Lu5SbTeO12 (space group P1, #1)
functional: HSE06+D3
mean bond length at the Lu site for 3-fold coordination: 2.208 angstrom

HfVAl2 (space group P4/mmm, #123), v_{V} (q = 0) center, 32-atom supercell, elemental reference states
functional: r²SCAN
ΔE_f: 0.99 eV

InGa2BAs4 (space group R3m, #160)
functional: PBEsol
enthalpy of formation: -0.01 eV/atom

Ba2HfOS3 (space group Immm), (010) surface, 5.0 Å film
functional: r²SCAN+D3(BJ)
IP: 4.82 eV

Hf3Fe2Cu (space group P4/mmm, #123), (1 1 0) surface plane, 8.7-Å-thick slab
functional: r²SCAN
workfunction: 4.20 eV

BeAg2SiSe4 (space group I-4, #82), Mn_{Ag} center (site 1 of 2), 25% Mn-doped
functional: PBEsol+DMFT
maximum PM-phase persistent d-shell moment: 3.913 μ_B
highest instantaneous on-site magnetic moment of the d electrons: 3.958 μ_B

WMoGeSi3 (space group P4/mmm)
functional: r²SCAN+rVV10
density of states within about 0.4 eV of the Fermi energy: 0.120 states/eV per atom

CaNiGa2 (space group Cmcm, #63), (0 0 1) surface plane, 13.8-Å-thick slab
functional: r²SCAN
density of states within about 0.2 eV of the Fermi energy: 0.516 states/eV per atom

BaNbRhAs2 (space group I-4m2, #119)
functional: PBEsol
bulk modulus: 77 GPa

TaCrGaC (space group P-6m2, #187), H_{i} (q = 0) center, 32-atom supercell, elemental reference states
functional: r²SCAN
ΔE_f: 0.46 eV

Sc2GeTe (space group P63/mmc)
functional: PBEsol
density of states within about 0.4 eV of the Fermi energy: 0.297 states/eV per atom

Nb4W3 (space group P1, #1), V_{Nb} (q = 0) center (site 2 of 4), supercell size: 35 atoms
functional: BEEF-vdW
density of states within about 0.4 eV of the Fermi energy: 0.855 states/eV per atom

GdCo2Si2 (space group I4/mmm, #139)
functional: PBEsol
density of states within about 0.4 eV of the Fermi energy: 0.617 states/eV per atom
largest single-site spin moment (m_max): 7.029 μ_B

Sc4CuAu3Ga4 (space group Pm, #6)
functional: r²SCAN
density of states within about 0.4 eV of the Fermi energy: 0.463 states/eV per atom
enthalpy of mixing ΔH_mix from the Pnma end members ScCuGa and ScAuGa: 5.067 meV/atom

LaAl (space group Cmcm, #63)
functional: PBEsol
V/N: 25.4 Å3/atom

Fr2Pd3Te4 (space group Fmmm, #69)
functional: r²SCAN
enthalpy of formation: -0.75 eV/atom